amorphous SiO2 surface with OH at an areal density of 4.1 nm⁻², C atom (in C4H12N, which has no bond to the surface; bonded to N and 3 C) of reacted tBuNH2 (turned into C4H12N (with H from the slab, with no bond to the surface)), coverage 0.69 per nm² by PBEsol ΔSCF on r²SCAN+rVV10 geometries (remark: not checked against measurements; one small patch, and a learned potential made the glass; the surface is metastable, as it has a lower form; other products may be lower) → core-level C 1s binding-energy shift (relative to C bonded to N and 3 C in gaseous tBuNH2) 0.91 eV